Simulation summary

gaseous GeH2(PH3), name: dihydrido(phosphine)germanium
functional: binary-encounter-Bethe (BEB) theory on Hartree-Fock orbitals with an ωB97M-V threshold
remark: not checked against measurements
total electron-impact ionization cross section at the peak: 9.83 Å²
electron ionization (EI) cross-section peak energy: 55 eV

first transition state in the aqueous cleavage of the Si-O bond of Si(OH)2F-OSiH3 (a cluster model of SiO2) by acid hydrolysis with H3O⁺, 6 further explicit waters, etchant at 1 mol/L, associative path; at this point: Si-O forms
functional: B3LYP-D4/C-PCM
Si-O bond distance (bond to the leaving group): 1.624 Å
imaginary frequency magnitude: 152 1/cm
bond-forming Si–O distance: 2.264 Å
forming bond–leaving group bond angle: 83 degrees

bare TiN(100), surface N atom (bonded to 5 Ti, and to Si of the adsorbate; level with the adsorbate-free surface's top heavy atom) beside intact adsorbed Si2H6, coverage 0.86 per nm²
functional: RPBE ΔSCF on r2SCAN+rVV10 geometries
remark: its lab check passed, but had no case like this
N 1s core-level binding energy relative to EF (calibrated against one experimental peak): 397.45 eV
N 1s chemical shift referenced to the substrate's own N 1s line: 0.23 eV

electron-impact ion-pair formation from gas-phase SiO(OH)2 yielding SiO(OH)⁺ and OH⁻
functional: r2SCAN-D4//ωB97X-D3(BJ)
remark: not checked against measurements
thermochemical threshold at 0 K: 12.85 eV